Relaxed structures from a DFT study of Pt at the coincidence interface of Cu(111) with Si-terminated 3C-SiC(111)

They can include metastable forms and reference structures, such as a clean host or a free molecule. Learned potentials proposed many of the starting structures, and made any amorphous part.

A periodic cell (C36Cu90PtSi36), relaxed in r2SCAN with the first 31 atoms held:
163
Lattice="8.8487 2.1895 0 -6.3205 6.5684 0 0 0 24.6907" pbc="T T T"
Si -6.311 6.565 21.035
Si -2.102 2.193 21.056
Si 0.854 2.906 21.062
Si 3.801 3.646 21.059
Si -4.214 4.379 21.062
Si -1.255 5.106 21.078
Si 1.691 5.828 21.056
Si -3.354 7.295 21.056
Si -0.404 8.031 21.062
C 4.23 1.941 21.624
C 2.111 4.128 21.624
C 5.064 4.869 21.624
C 1.278 1.195 21.674
C 7.186 2.686 21.674
C -0.829 3.401 21.689
C -2.945 5.589 21.689
C 0.008 6.327 21.689
C 2.941 7.057 21.674
Cu 1.317 2.078 23.549
Cu -1.25 2.238 23.498
Cu 6.401 2.279 23.549
Cu -0.014 4.308 23.487
Cu -2.566 4.429 23.487
Cu -3.741 6.535 23.498
Cu 1.226 6.544 23.498
Cu -6.311 6.565 23.499
Cu -1.185 6.579 23.487
Cu 3.686 6.581 23.549
Cu 3.895 2.175 23.578
Cu 2.481 4.3 23.578
Cu 5.029 4.463 23.578
Cu -0.007 1.453 0.898
Cu 2.558 1.459 0.907
Cu 5.1 1.457 0.901
Cu 1.256 3.619 0.901
Cu 3.802 3.648 0.916
Cu -1.279 3.651 0.875
Cu 6.32 3.665 0.908
Cu 0.018 5.814 0.875
Cu 2.528 5.82 0.907
Cu -5.042 5.855 0.898
Cu -2.503 5.856 0.875
Cu 5.05 5.867 0.901
Cu 1.287 8.015 0.898
Cu -1.25 5.108 2.949
Cu 1.28 0.733 2.958
Cu -2.523 2.929 2.959
Cu 0.002 2.916 2.956
Cu 2.542 2.914 2.968
Cu 5.076 2.92 2.967
Cu 7.596 2.919 2.958
Cu -3.775 5.122 2.956
Cu 1.274 5.098 2.959
Cu 3.803 5.112 2.967
Cu -2.501 7.299 2.958
Cu 0.024 7.289 2.955
Cu 2.545 7.298 2.958
Cu -1.258 2.194 5.016
Cu 1.279 2.188 5.015
Cu 3.819 2.19 5.018
Cu 6.341 2.188 5.015
Cu -2.513 4.386 5.026
Cu 0.013 4.373 5.028
Cu 2.543 4.368 5.02
Cu 5.066 4.384 5.019
Cu -6.303 6.569 5.007
Cu -3.765 6.575 5.014
Cu -1.238 6.566 5.026
Cu 1.285 6.557 5.016
Cu 3.81 6.57 5.014
Cu 0.012 1.461 7.052
Cu 2.57 1.469 7.065
Cu 5.092 1.465 7.09
Cu 1.284 3.631 7.091
Cu 3.813 3.646 7.095
Cu -1.255 3.651 7.097
Cu 6.321 3.66 7.068
Cu -5.028 5.841 7.05
Cu -2.498 5.847 7.096
Cu 0.026 5.825 7.096
Cu 2.55 5.811 7.066
Cu 5.065 5.845 7.091
Cu 1.287 8.017 7.051
Cu 1.319 0.756 9.055
Cu 0 2.908 9.141
Cu 7.569 2.929 9.056
Cu -3.761 5.134 9.14
Cu 0.046 7.279 9.14
Cu 2.564 7.256 9.055
Cu -2.539 2.938 9.155
Cu 2.566 2.915 9.171
Cu 5.076 2.93 9.171
Cu -1.238 5.108 9.179
Cu 1.291 5.065 9.153
Cu 3.811 5.096 9.17
Cu -2.467 7.319 9.153
Pt -6.296 6.568 11.133
Cu 6.309 2.13 11.216
Cu -1.334 2.186 11.19
Cu 1.257 2.251 11.216
Cu 1.342 6.486 11.185
Cu 3.889 6.566 11.212
Cu -3.723 6.655 11.186
Cu -2.501 4.409 11.271
Cu 0.004 4.364 11.273
Cu -1.214 6.556 11.271
Cu 3.823 2.2 11.357
Cu 2.564 4.37 11.352
Cu 5.073 4.378 11.358
Si -1.254 5.106 13.428
Si 2.95 0.738 13.457
Si 0.848 2.938 13.458
Si 3.803 3.647 13.475
Si -4.183 4.37 13.458
Si 6.748 4.363 13.456
Si 1.709 5.839 13.456
Si -6.31 6.566 13.459
Si -0.427 8.011 13.458
C 1.267 1.226 14.112
C 4.218 1.942 14.122
C 7.167 2.661 14.111
C -0.841 3.404 14.108
C 2.118 4.14 14.123
C 5.072 4.859 14.122
C -2.935 5.6 14.107
C 0.013 6.315 14.108
C 2.973 7.053 14.112
Si 1.272 1.22 16.004
Si 4.22 1.944 16.019
Si 7.169 2.668 16.003
Si -0.836 3.403 16.007
Si 2.119 4.136 16.019
Si 5.068 4.86 16.019
Si -2.939 5.596 16.006
Si 0.012 6.32 16.006
Si 2.966 7.051 16.004
C -0.416 1.699 16.628
C 2.535 2.431 16.64
C 5.488 3.157 16.64
C -2.519 3.893 16.638
C 0.429 4.618 16.638
C 3.383 5.352 16.64
C -4.624 6.084 16.628
C -1.673 6.808 16.638
C 1.277 7.536 16.628
Si -0.414 1.7 18.521
Si 2.538 2.429 18.534
Si 5.488 3.16 18.534
Si -2.521 3.893 18.537
Si 0.429 4.616 18.537
Si 3.379 5.35 18.534
Si -4.625 6.08 18.521
Si -1.672 6.809 18.537
Si 1.274 7.537 18.521
C 3.801 3.646 19.148
C -6.311 6.565 19.142
C -2.093 2.189 19.152
C 0.849 2.909 19.155
C -4.209 4.383 19.155
C -1.255 5.106 19.17
C 1.69 5.839 19.152
C -3.362 7.29 19.152
C -0.404 8.026 19.155

A periodic cell (C36Cu90PtSi36), relaxed in r2SCAN with the first 31 atoms held:
163
Lattice="8.8487 2.1895 0 -6.3205 6.5684 0 0 0 24.6907" pbc="T T T"
Si -6.311 6.565 21.035
Si -2.102 2.193 21.056
Si 0.854 2.906 21.062
Si 3.801 3.646 21.059
Si -4.214 4.379 21.062
Si -1.255 5.106 21.078
Si 1.691 5.828 21.056
Si -3.354 7.295 21.056
Si -0.404 8.031 21.062
C 4.23 1.941 21.624
C 2.111 4.128 21.624
C 5.064 4.869 21.624
C 1.278 1.195 21.674
C 7.186 2.686 21.674
C -0.829 3.401 21.689
C -2.945 5.589 21.689
C 0.008 6.327 21.689
C 2.941 7.057 21.674
Cu 1.317 2.078 23.549
Cu -1.25 2.238 23.498
Cu 6.401 2.279 23.549
Cu -0.014 4.308 23.487
Cu -2.566 4.429 23.487
Cu -3.741 6.535 23.498
Cu 1.226 6.544 23.498
Cu -6.311 6.565 23.499
Cu -1.185 6.579 23.487
Cu 3.686 6.581 23.549
Cu 3.895 2.175 23.578
Cu 2.481 4.3 23.578
Cu 5.029 4.463 23.578
Cu -0.021 1.478 0.897
Cu 2.547 1.484 0.908
Cu 5.088 1.481 0.905
Cu 1.244 3.644 0.9
Cu -1.291 3.675 0.873
Cu 3.791 3.671 0.916
Cu 6.308 3.687 0.908
Cu 0.006 5.838 0.875
Cu 2.517 5.845 0.908
Cu -5.056 5.88 0.897
Cu -2.515 5.88 0.874
Cu 5.037 5.892 0.898
Cu 1.274 8.039 0.9
Cu -1.274 5.157 2.944
Cu 1.253 0.781 2.957
Cu -2.547 2.977 2.954
Cu -0.023 2.965 2.952
Cu 2.519 2.963 2.968
Cu 5.054 2.966 2.97
Cu 7.572 2.966 2.96
Cu 1.253 5.147 2.959
Cu -3.801 5.17 2.954
Cu 3.783 5.159 2.966
Cu -2.525 7.346 2.96
Cu 0.002 7.336 2.96
Cu 2.521 7.346 2.962
Cu -0.018 0.072 5.013
Cu -1.293 2.265 5.011
Cu 1.241 2.262 5.01
Cu 3.783 2.26 5.019
Cu 6.308 2.256 5.025
Cu -0.023 4.449 5.018
Cu 2.512 4.443 5.02
Cu -2.55 4.458 5.016
Cu 5.039 4.451 5.021
Cu -3.806 6.646 5.011
Cu -1.274 6.637 5.026
Cu 1.252 6.627 5.026
Cu 3.774 6.636 5.013
Cu -5.081 5.923 7.05
Cu -0.035 1.556 7.053
Cu 2.511 1.561 7.062
Cu 5.042 1.558 7.093
Cu 1.237 3.739 7.077
Cu 3.778 3.742 7.089
Cu 6.292 3.745 7.081
Cu -1.306 3.752 7.078
Cu -2.556 5.944 7.083
Cu -0.022 5.924 7.098
Cu 2.507 5.911 7.087
Cu 5.023 5.935 7.083
Cu 1.246 8.11 7.071
Cu 1.236 0.828 9.058
Cu -2.591 3.049 9.144
Cu -0.079 3.048 9.093
Cu 2.523 3.041 9.118
Cu 7.551 3.022 9.107
Cu -3.826 5.238 9.135
Cu -2.541 7.44 9.146
Cu 2.508 7.391 9.113
Cu 5.042 3.049 9.173
Cu -1.318 5.246 9.154
Cu 1.232 5.205 9.161
Cu 3.763 5.216 9.173
Cu -0.014 7.405 9.151
Cu -0.027 0.088 11.132
Cu -1.395 2.294 11.177
Cu 6.293 2.271 11.224
Pt 1.161 2.366 11.211
Cu -0.12 4.575 11.233
Cu -3.803 6.749 11.18
Cu 1.278 6.679 11.212
Cu 3.812 6.716 11.227
Cu 3.781 2.364 11.305
Cu -2.578 4.549 11.271
Cu 2.509 4.567 11.332
Cu -1.293 6.728 11.269
Cu 5.027 4.514 11.383
Si -1.236 5.084 13.429
Si 1.716 5.824 13.447
Si -0.415 7.989 13.439
Si 0.869 2.875 13.477
Si 3.809 3.636 13.468
Si 6.758 4.343 13.45
Si -4.169 4.354 13.454
Si -3.36 7.278 13.465
Si 2.555 8.726 13.465
C 1.283 1.179 14.147
C 4.227 1.926 14.108
C 7.179 2.642 14.098
C -0.821 3.377 14.101
C 2.121 4.115 14.112
C 5.082 4.842 14.118
C -2.916 5.575 14.112
C 0.024 6.298 14.108
C 2.985 7.027 14.112
Si 1.282 1.192 16.022
Si 4.226 1.93 16.011
Si 7.179 2.654 15.999
Si -0.826 3.386 16.002
Si 2.124 4.121 16.013
Si 5.076 4.846 16.015
Si -2.927 5.578 16.01
Si 0.019 6.306 16.004
Si 2.975 7.035 16.006
C -0.409 1.683 16.63
C 2.543 2.416 16.638
C 5.496 3.143 16.632
C -2.509 3.876 16.637
C 0.435 4.604 16.635
C 3.39 5.334 16.636
C -4.613 6.06 16.64
C -1.665 6.796 16.635
C 1.285 7.522 16.625
Si -0.41 1.691 18.523
Si 2.543 2.421 18.533
Si 5.493 3.151 18.531
Si -2.515 3.883 18.536
Si 0.433 4.607 18.535
Si 3.384 5.34 18.533
Si -4.619 6.067 18.527
Si -1.668 6.801 18.535
Si 1.278 7.529 18.52
C 3.806 3.638 19.146
C -6.307 6.557 19.143
C -2.089 2.181 19.152
C 0.853 2.901 19.154
C -4.204 4.372 19.157
C -1.251 5.099 19.169
C 1.694 5.831 19.151
C -3.358 7.282 19.153
C -0.4 8.018 19.154

A periodic cell (C36Cu90PtSi36), relaxed in r2SCAN with the first 31 atoms held:
163
Lattice="8.8487 2.1895 0 -6.3205 6.5684 0 0 0 24.6907" pbc="T T T"
Si -6.311 6.565 21.035
Si -2.102 2.193 21.056
Si 0.854 2.906 21.062
Si 3.801 3.646 21.059
Si -4.214 4.379 21.062
Si -1.255 5.106 21.078
Si 1.691 5.828 21.056
Si -3.354 7.295 21.056
Si -0.404 8.031 21.062
C 4.23 1.941 21.624
C 2.111 4.128 21.624
C 5.064 4.869 21.624
C 1.278 1.195 21.674
C 7.186 2.686 21.674
C -0.829 3.401 21.689
C -2.945 5.589 21.689
C 0.008 6.327 21.689
C 2.941 7.057 21.674
Cu 1.317 2.078 23.549
Cu -1.25 2.238 23.498
Cu 6.401 2.279 23.549
Cu -0.014 4.308 23.487
Cu -2.566 4.429 23.487
Cu -3.741 6.535 23.498
Cu 1.226 6.544 23.498
Cu -6.311 6.565 23.499
Cu -1.185 6.579 23.487
Cu 3.686 6.581 23.549
Cu 3.895 2.175 23.578
Cu 2.481 4.3 23.578
Cu 5.029 4.463 23.578
Cu 0.009 1.427 0.899
Cu 2.574 1.433 0.905
Cu 5.117 1.434 0.898
Cu -1.261 3.626 0.876
Cu 1.272 3.593 0.899
Cu 3.819 3.623 0.917
Cu 6.337 3.64 0.91
Cu -5.024 5.829 0.899
Cu -2.486 5.831 0.874
Cu 0.035 5.789 0.872
Cu 2.547 5.794 0.907
Cu 5.068 5.842 0.902
Cu 1.305 7.99 0.897
Cu -1.216 5.058 2.946
Cu 0.059 7.242 2.949
Cu 1.314 0.683 2.96
Cu -2.488 2.878 2.964
Cu 0.035 2.864 2.958
Cu 2.573 2.865 2.966
Cu 5.108 2.87 2.97
Cu 7.631 2.869 2.962
Cu 1.308 5.048 2.955
Cu -3.738 5.072 2.955
Cu 3.839 5.062 2.97
Cu 2.581 7.249 2.957
Cu -2.467 7.252 2.955
Cu -1.206 2.118 5.026
Cu 1.327 2.111 5.019
Cu 3.861 2.119 5.019
Cu 6.39 2.114 5.016
Cu -2.458 4.311 5.027
Cu 0.065 4.298 5.02
Cu 2.595 4.296 5.016
Cu 5.119 4.308 5.028
Cu -6.25 6.494 5.01
Cu -3.711 6.501 5.011
Cu -1.186 6.495 5.016
Cu 1.336 6.485 5.008
Cu 3.865 6.497 5.012
Cu -4.95 5.749 7.048
Cu 1.354 7.923 7.048
Cu 0.079 1.355 7.069
Cu 2.625 1.363 7.079
Cu 5.142 1.372 7.078
Cu -1.18 3.549 7.1
Cu 1.351 3.53 7.08
Cu 3.874 3.551 7.097
Cu 6.395 3.554 7.087
Cu 0.094 5.727 7.077
Cu 2.621 5.728 7.059
Cu 5.142 5.746 7.092
Cu -2.422 5.752 7.089
Cu 1.381 0.615 9.112
Cu 0.096 2.768 9.147
Cu 7.671 2.789 9.107
Cu 1.382 4.932 9.103
Cu -3.658 5.013 9.131
Cu 0.103 7.18 9.087
Cu 2.672 7.192 9.052
Cu -2.439 2.807 9.166
Cu 2.645 2.774 9.165
Cu 5.148 2.811 9.171
Cu -1.144 4.978 9.169
Cu 3.902 4.992 9.156
Cu -2.395 7.191 9.165
Cu -6.201 6.463 11.131
Cu -1.196 2.024 11.204
Cu 6.399 2.01 11.197
Pt 1.459 6.382 11.189
Cu -3.665 6.49 11.208
Cu 4.016 6.474 11.185
Cu 1.35 2.051 11.255
Cu 0.12 4.165 11.263
Cu 2.731 4.17 11.276
Cu 5.202 4.231 11.32
Cu -2.389 4.269 11.271
Cu -1.138 6.391 11.274
Cu 3.921 2.027 11.396
Si -2.109 2.199 13.44
Si 0.831 2.964 13.445
Si -1.28 5.128 13.448
Si -0.003 0.027 13.457
Si 2.929 0.758 13.457
Si 5.88 1.459 13.463
Si 3.792 3.673 13.462
Si -4.202 4.406 13.457
Si 1.675 5.894 13.469
C 1.251 1.255 14.109
C 4.202 1.967 14.115
C 7.153 2.683 14.102
C -0.855 3.426 14.11
C 2.102 4.178 14.097
C 5.059 4.886 14.108
C -2.955 5.625 14.122
C -0.018 6.337 14.134
C 2.959 7.085 14.121
Si 1.26 1.239 16.004
Si 4.209 1.961 16.016
Si 7.16 2.684 16.001
Si -0.847 3.421 16.007
Si 2.107 4.157 16.005
Si 5.058 4.878 16.01
Si -2.952 5.616 16.014
Si -0.008 6.337 16.019
Si 2.955 7.074 16.009
C -0.427 1.715 16.627
C 2.525 2.452 16.632
C 5.479 3.174 16.633
C -2.53 3.909 16.637
C 0.419 4.633 16.638
C 3.373 5.368 16.633
C -4.636 6.104 16.634
C -1.688 6.828 16.647
C 1.264 7.552 16.631
Si -0.42 1.71 18.521
Si 2.531 2.44 18.531
Si 5.482 3.171 18.531
Si -2.527 3.902 18.536
Si 0.424 4.625 18.536
Si 3.373 5.359 18.53
Si -4.632 6.091 18.525
Si -1.681 6.82 18.541
Si 1.267 7.547 18.523
C 0.003 0.006 19.144
C 3.796 3.655 19.145
C 2.952 0.732 19.154
C 5.91 1.467 19.156
C -2.099 2.198 19.151
C 0.843 2.917 19.154
C -4.215 4.391 19.154
C -1.26 5.115 19.169
C 1.685 5.847 19.152

A periodic cell (C36Cu90PtSi36), relaxed in r2SCAN with the first 31 atoms held:
163
Lattice="8.8487 2.1895 0 -6.3205 6.5684 0 0 0 24.6907" pbc="T T T"
Si -6.311 6.565 21.035
Si -2.102 2.193 21.056
Si 0.854 2.906 21.062
Si 3.801 3.646 21.059
Si -4.214 4.379 21.062
Si -1.255 5.106 21.078
Si 1.691 5.828 21.056
Si -3.354 7.295 21.056
Si -0.404 8.031 21.062
C 4.23 1.941 21.624
C 2.111 4.128 21.624
C 5.064 4.869 21.624
C 1.278 1.195 21.674
C 7.186 2.686 21.674
C -0.829 3.401 21.689
C -2.945 5.589 21.689
C 0.008 6.327 21.689
C 2.941 7.057 21.674
Cu 1.317 2.078 23.549
Cu -1.25 2.238 23.498
Cu 6.401 2.279 23.549
Cu -0.014 4.308 23.487
Cu -2.566 4.429 23.487
Cu -3.741 6.535 23.498
Cu 1.226 6.544 23.498
Cu -6.311 6.565 23.499
Cu -1.185 6.579 23.487
Cu 3.686 6.581 23.549
Cu 3.895 2.175 23.578
Cu 2.481 4.3 23.578
Cu 5.029 4.463 23.578
Cu 0.001 1.458 0.9
Cu 2.567 1.463 0.907
Cu 5.109 1.461 0.902
Cu 1.265 3.623 0.902
Cu -1.269 3.655 0.876
Cu 3.811 3.652 0.917
Cu 6.33 3.668 0.907
Cu 0.027 5.819 0.876
Cu 2.538 5.825 0.909
Cu -5.033 5.86 0.899
Cu -2.494 5.86 0.874
Cu 5.059 5.871 0.902
Cu 1.296 8.019 0.9
Cu -1.231 5.117 2.947
Cu 1.297 0.742 2.962
Cu -2.505 2.936 2.96
Cu 0.019 2.924 2.959
Cu 2.559 2.922 2.972
Cu 5.093 2.928 2.97
Cu 7.614 2.927 2.962
Cu -3.757 5.131 2.955
Cu 1.294 5.107 2.961
Cu 3.822 5.119 2.97
Cu -2.483 7.308 2.958
Cu 0.043 7.299 2.956
Cu 2.564 7.308 2.962
Cu 0.044 0.015 5.014
Cu -1.232 2.207 5.024
Cu 1.302 2.203 5.021
Cu 3.843 2.2 5.022
Cu 6.369 2.2 5.021
Cu -2.482 4.396 5.022
Cu 0.04 4.388 5.028
Cu 2.571 4.382 5.024
Cu 5.094 4.393 5.025
Cu -3.739 6.587 5.014
Cu -1.209 6.58 5.023
Cu 1.312 6.571 5.019
Cu 3.84 6.582 5.013
Cu -4.994 5.858 7.05
Cu 0.045 1.479 7.067
Cu 2.59 1.482 7.072
Cu 5.123 1.482 7.09
Cu -1.214 3.669 7.107
Cu 1.319 3.656 7.095
Cu 3.849 3.66 7.099
Cu 6.364 3.668 7.085
Cu 0.062 5.847 7.098
Cu 2.59 5.84 7.071
Cu -2.46 5.863 7.085
Cu 5.11 5.858 7.083
Cu 1.326 8.037 7.061
Cu 1.333 0.749 9.086
Cu 7.638 2.937 9.108
Cu -3.72 5.148 9.116
Cu 1.35 5.109 9.145
Cu -2.44 7.343 9.138
Cu 0.091 7.322 9.131
Cu 2.611 7.307 9.09
Cu -2.484 2.943 9.153
Cu 0.058 2.919 9.152
Cu 2.606 2.931 9.163
Cu 5.123 2.947 9.189
Cu -1.202 5.141 9.175
Cu 3.867 5.123 9.154
Cu -6.246 6.584 11.105
Cu -1.256 2.177 11.21
Cu 1.342 2.167 11.198
Cu 6.41 2.183 11.238
Cu -2.499 4.434 11.24
Cu -3.701 6.646 11.157
Cu -1.162 6.649 11.231
Cu 1.421 6.594 11.179
Cu 3.922 6.616 11.178
Cu 2.679 4.388 11.289
Cu 3.879 2.208 11.361
Pt 0.086 4.392 11.411
Cu 5.141 4.394 11.362
Si 2.942 0.739 13.431
Si -4.19 4.369 13.437
Si 1.674 5.824 13.444
Si 2.52 8.752 13.431
Si 0.801 2.979 13.455
Si 3.784 3.648 13.467
Si 6.74 4.349 13.475
Si -1.211 5.068 13.451
Si -0.439 8 13.459
C 1.25 1.237 14.07
C 4.205 1.941 14.113
C 7.157 2.647 14.112
C 2.105 4.138 14.128
C 5.056 4.857 14.113
C -2.924 5.593 14.072
C 0.003 6.317 14.134
C 2.96 7.047 14.082
C -0.872 3.378 14.173
Si 1.261 1.222 15.983
Si 4.211 1.942 16.012
Si 7.164 2.661 16.006
Si -0.851 3.392 16.039
Si 2.11 4.134 16.019
Si 5.059 4.859 16.014
Si -2.938 5.592 15.989
Si 0.004 6.319 16.018
Si 2.957 7.048 15.987
C -0.42 1.687 16.637
C 2.526 2.427 16.632
C 5.481 3.155 16.633
C -2.534 3.893 16.645
C 0.421 4.614 16.647
C 3.374 5.351 16.634
C -4.629 6.083 16.603
C -1.682 6.807 16.636
C 1.274 7.531 16.631
Si -0.415 1.694 18.526
Si 2.532 2.426 18.53
Si 5.484 3.159 18.531
Si -2.529 3.893 18.54
Si 0.425 4.614 18.541
Si 3.374 5.349 18.531
Si -4.628 6.079 18.511
Si -1.678 6.807 18.535
Si 1.272 7.535 18.523
C 3.797 3.645 19.144
C -6.312 6.561 19.143
C -3.367 7.288 19.15
C -2.096 2.188 19.151
C 0.845 2.906 19.156
C -4.215 4.383 19.154
C -1.26 5.105 19.171
C 1.687 5.837 19.154
C -0.407 8.025 19.153

A periodic cell (C36Cu90PtSi36), relaxed in r2SCAN with the first 31 atoms held:
163
Lattice="8.8487 2.1895 0 -6.3205 6.5684 0 0 0 24.6907" pbc="T T T"
Si -6.311 6.565 21.035
Si -2.102 2.193 21.056
Si 0.854 2.906 21.062
Si 3.801 3.646 21.059
Si -4.214 4.379 21.062
Si -1.255 5.106 21.078
Si 1.691 5.828 21.056
Si -3.354 7.295 21.056
Si -0.404 8.031 21.062
C 4.23 1.941 21.624
C 2.111 4.128 21.624
C 5.064 4.869 21.624
C 1.278 1.195 21.674
C 7.186 2.686 21.674
C -0.829 3.401 21.689
C -2.945 5.589 21.689
C 0.008 6.327 21.689
C 2.941 7.057 21.674
Cu 1.317 2.078 23.549
Cu -1.25 2.238 23.498
Cu 6.401 2.279 23.549
Cu -0.014 4.308 23.487
Cu -2.566 4.429 23.487
Cu -3.741 6.535 23.498
Cu 1.226 6.544 23.498
Cu -6.311 6.565 23.499
Cu -1.185 6.579 23.487
Cu 3.686 6.581 23.549
Cu 3.895 2.175 23.578
Cu 2.481 4.3 23.578
Cu 5.029 4.463 23.578
Cu -0.007 1.452 0.901
Cu 2.558 1.457 0.908
Cu 5.102 1.455 0.901
Cu -1.278 3.65 0.875
Cu 1.258 3.617 0.902
Cu 3.803 3.647 0.917
Cu 6.32 3.662 0.908
Cu 0.019 5.812 0.876
Cu 2.53 5.818 0.908
Cu -5.042 5.853 0.898
Cu -2.502 5.854 0.875
Cu 5.052 5.865 0.902
Cu 1.288 8.013 0.9
Cu -1.247 5.104 2.95
Cu 1.28 0.73 2.962
Cu -2.52 2.923 2.961
Cu 0.003 2.914 2.958
Cu 2.543 2.912 2.97
Cu 5.077 2.914 2.969
Cu 7.599 2.914 2.962
Cu -3.773 5.119 2.956
Cu 1.278 5.096 2.959
Cu 3.807 5.11 2.972
Cu -2.5 7.296 2.957
Cu 0.028 7.285 2.957
Cu 2.548 7.295 2.962
Cu -1.254 2.187 5.021
Cu 1.281 2.185 5.019
Cu 3.818 2.184 5.022
Cu 6.342 2.179 5.02
Cu -2.51 4.379 5.021
Cu 0.02 4.37 5.027
Cu 2.55 4.367 5.023
Cu 5.072 4.374 5.022
Cu -6.3 6.564 5.016
Cu -3.764 6.572 5.016
Cu -1.236 6.563 5.021
Cu 1.291 6.552 5.021
Cu 3.816 6.567 5.019
Cu 0.019 1.454 7.062
Cu 2.563 1.461 7.081
Cu 5.087 1.457 7.096
Cu -1.247 3.644 7.084
Cu 1.296 3.632 7.095
Cu 3.82 3.637 7.1
Cu 6.335 3.641 7.082
Cu -5.024 5.839 7.06
Cu -2.496 5.839 7.085
Cu 0.029 5.825 7.089
Cu 2.56 5.817 7.08
Cu 5.076 5.829 7.085
Cu 1.291 8.013 7.063
Cu 1.292 0.734 9.098
Cu -2.511 2.922 9.142
Cu 0.014 2.906 9.128
Cu 7.609 2.906 9.103
Cu -3.762 5.106 9.122
Cu 1.29 5.083 9.145
Cu -2.48 7.284 9.147
Cu 0.048 7.283 9.139
Cu 2.571 7.283 9.098
Cu 2.566 2.913 9.174
Cu 5.097 2.923 9.174
Cu -1.231 5.095 9.158
Cu 3.819 5.094 9.167
Cu -6.294 6.562 11.114
Cu 6.39 2.124 11.224
Cu -1.267 2.161 11.187
Cu 1.215 2.232 11.201
Cu -1.207 6.51 11.248
Cu 1.344 6.541 11.175
Cu -3.808 6.566 11.166
Cu 3.871 6.586 11.194
Cu -2.496 4.392 11.255
Cu 0.001 4.364 11.269
Cu 2.54 4.443 11.311
Cu 5.138 4.41 11.311
Pt 3.804 2.182 11.437
Si -2.098 2.183 13.439
Si 0.823 2.941 13.443
Si -4.191 4.379 13.435
Si -1.254 5.107 13.421
Si 1.712 5.84 13.438
Si -6.306 6.567 13.436
Si 2.969 0.779 13.468
Si 3.795 3.597 13.491
Si -0.432 8.016 13.485
C 1.268 1.233 14.095
C 7.171 2.67 14.098
C -0.853 3.411 14.115
C 2.113 4.132 14.103
C 5.059 4.852 14.089
C -2.938 5.613 14.086
C 0.015 6.313 14.101
C 2.97 7.056 14.101
C 4.239 1.933 14.21
Si 1.27 1.223 15.996
Si 7.169 2.672 16
Si -0.841 3.406 16.004
Si 2.115 4.134 16.009
Si 5.063 4.859 16.003
Si -2.94 5.601 15.996
Si 0.01 6.319 16.005
Si 2.963 7.055 15.994
Si 4.226 1.941 16.068
C -0.416 1.702 16.623
C 2.531 2.433 16.645
C 5.494 3.166 16.648
C -2.527 3.895 16.627
C 0.428 4.617 16.634
C 3.38 5.352 16.628
C -4.626 6.086 16.62
C 1.275 7.538 16.623
C -1.671 6.799 16.653
Si -0.414 1.701 18.52
Si 2.534 2.43 18.538
Si 5.491 3.165 18.539
Si -2.524 3.894 18.532
Si 0.428 4.616 18.535
Si 3.378 5.35 18.528
Si -4.626 6.081 18.517
Si -1.672 6.804 18.544
Si 1.273 7.538 18.519
C 3.801 3.648 19.146
C 1.69 5.839 19.149
C -6.312 6.566 19.14
C -2.091 2.193 19.153
C 0.847 2.91 19.156
C -4.211 4.383 19.151
C -1.255 5.102 19.171
C -3.363 7.29 19.152
C -0.404 8.027 19.155
